Computed values

crystal; space group; case; functional; result
ordered Mg0.25Zn0.75O; Amm2; -2.4% uniaxial strain along [010]; DFT (PBEsol); "lattice constant a 3.225 Å; lattice constant b 6.296 Å; lattice constant c 9.265 Å; density 5.022 g/cm³; mean distance to the nearest neighbour 1.965 Å; shortest distance from O to its first shell of neighbours 1.959 Å"
C5Si3Ti2; R3m; on the lattice of Zr2Si3C5; DFT (PBE); hole mass (harmonic mean over directions) 0.689 m_e
AlBN2; Cm; -1.6% biaxial strain in the (100) plane; HSE06@PBE; calculated smallest direct gap 5.139 eV
L12 Fe3Pt; Pm-3m; +2.4% biaxial strain in the (001) plane, other dimensions held; WC; calculated band gap 0.00 eV